Computed values

Within rev-vdW-DF2, the elementary step HCOOH* → CHOH* + O* on CO-covered Ir(111) with 7.8 preadsorbed CO per nm² (slab cell with a surface area of 1.03 nm²) (remark: this method missed its lab check on clean surfaces' barriers; the barrier may be too high, as the path starts above the reactants' lowest state; the layer rearranges into a higher form than its reference, and a lower one may exist) is found to have an activation barrier from the adsorbed reactant of 1.48 eV, an energy of the transition state relative to the gas-phase reactant of 0.97 eV and an energy of the transition state less that on the clean surface, both relative to the gas of 0.81 eV. Interstitial H (charge +1; 9.0 Å into the Si from the interface; nearest its centre are H at 0.0 Å, Si at 1.6 Å and Si at 1.6 Å) in a stack of SiO2 on Si(111) was studied in PBEsol on HSE06 geometries (remark: atoms' shifts narrowly missed their lab check; one small model of the interface), where its initial-state Si 2p binding-energy shift caused by the defect (mean over 2 atoms 1.6 Å from the defect's centre) equals 0.96 eV, its initial-state Si 2p binding-energy shift caused by the defect (one atom 2.9 Å from the defect's centre) equals 0.35 eV, its initial-state Si 2p binding-energy shift caused by the defect (mean over 2 atoms 3.0 Å from the defect's centre) equals 0.36 eV, its initial-state Si 2p binding-energy shift caused by the defect (mean over 2 atoms 3.2 Å from the defect's centre) equals 0.38 eV, its initial-state Si 2p binding-energy shift caused by the defect (one atom 3.3 Å from the defect's centre) equals 0.41 eV and its initial-state Si 2p binding-energy shift caused by the defect (mean over 4 atoms 3.7 Å from the defect's centre) equals 0.31 eV.